Formula	Space group	System	Method	Volume [Å³/atom]
Ag3V	Pm-3m, No. 221	-1% axial strain in the [111] direction	MACE-MPA-0 (machine-learned potential)	17.6